First-principles data

rock-salt KCl [Fm-3m], on the r2SCAN+rVV10 structure; r2SCAN+rVV10 with independent particles and G0W0's gap, at 589 nm; refractive index: 1.49; n_max − n_min: 0.000; vs observed: refractive index 1.472 (at 3800 nm)